According to DFT-r2SCAN, orthorhombic MgPd2Sn2 in Pmmn has a Pd–Sn nearest-neighbor distance of 2.74 Å and a Mg–Pd nearest-neighbor distance of 2.76 Å.
According to DFT-r2SCAN, Y2CS in R3m has an average volume per atom of 19.2 A^3/atom.